DFT results

With r2SCAN+rVV10, we obtain for Li3ScO3 (P1) a calculated least direct gap of 5.32 eV.

Calculations on GaLaSrO4 (Cmcm) with DFT-HSE06 yield a calculated least direct gap of 4.88 eV and a calculated band gap with spin-orbit coupling of 4.83 eV.

As measured, Mg2SiO4 (forsterite, olivine, Pnma) has a band gap of 8.8 eV (approximate). With DFT-HSE06, we obtain for Mg2SiO4 (Pmma) a calculated least direct gap of 5.54 eV.

Calculations on Cs4GeO4 (C2/c) with DFT-HSE06 yield a calculated least direct gap of 4.20 eV, a calculated band gap with spin-orbit coupling of 4.08 eV, a density of 5.00 g/cm³ and an energy above competing phases of -30 meV/atom.

With DFT-HSE06, we obtain for SnRu4Ti2Si (P4/mmm) a calculated least direct gap of 0.75 eV and a calculated band gap with spin-orbit coupling of 0.71 eV.

Calculations on BaRa2K2O4 (Cm) with DFT-HSE06 yield a calculated least direct gap of 2.65 eV and a calculated band gap with spin-orbit coupling of 2.17 eV.

Calculations on Cd4MgO5 (I4/m) with DFT-HSE06 yield a calculated least direct gap of 2.60 eV and a calculated band gap with spin-orbit coupling of 1.33 eV.

Calculations on zircon-type ScAsO4 (I41/amd) with DFT-r2SCAN yield a calculated least direct gap of 4.70 eV.